Calculated properties

| Compound | Case | Theory | Remark | Average reaction energy per molecule [eV] | re-adsorption reaction energy of the least strongly bound molecule [eV] |
|---|---|---|---|---|---|
| amorphous SiO2 surface with an OH density of 4.1 nm⁻² | full inhibitor layer of trichloro(propyl)silane (bound by Si(nPr)Cl3 + H* → SiC3H7Cl2* + HCl), grafting density 2.8 molecules/nm², 1.45 nm² simulation cell | r²SCAN+rVV10 | this method missed its lab check on layers' densities and losses; one patch of a glass that a learned potential made; the slab has a lower form; this layer may not form | -0.49 | -0.42 |